DFT results

Within r²SCAN+rVV10, AlBi2Se4 (R-3m) (on the lattice of InBi2Se4) is found to have a mean distance to the nearest neighbour of 2.809 Å and a mean distance from the Al site to its 6 nearest neighbours of 2.764 Å.
zinc oxide (P3m1) (under biaxial strain of +3.6% in the (0001) plane, other dimensions fixed) was studied in DFT (r2SCAN), where its mean distance to the nearest neighbour equals 2.020 Å, its shortest distance from O to its first shell of neighbours equals 2.013 Å and its longest distance from O to its first shell of neighbours equals 2.028 Å.
Li6TaBiO8 (Fmm2) (-3% uniaxial strain along [010], other dimensions held) was studied in hybrid DFT (HSE06), where its mean distance to the nearest neighbour equals 1.961 Å, its shortest distance from Bi to its first shell of neighbours equals 1.994 Å and its longest distance from Bi to its first shell of neighbours equals 2.178 Å.
Within DFT (r2SCAN), Ta4N5 (I4/m) (-4.5% uniaxial strain along [100], other dimensions held) is found to have a mean distance to the nearest neighbour of 2.072 Å, a shortest distance from Ta to its first shell of neighbours of 2.011 Å and a longest distance from Ta to its first shell of neighbours of 2.204 Å.